Formula & Symmetry & Functional & Calculated E_g [eV] \\
\hline
calcium magnesium molybdenum oxide Ca3MgMo4O16 & No. 5 & DFT-LDA & 2.64 \\